DFT results

According to r²SCAN, Ru on Al's site in wurtzite AlN (space group P63mc) (charge -2, 3 unpaired electrons) has an on-site force constant of Ru along the softest direction of 7.3 eV/Å², an intermediate principal value of the onsite force-constant tensor Φii of the ruthenium atom of 7.3 eV/Å² and an on-site IFC of Ru (stiffest axis) of 12.3 eV/Å².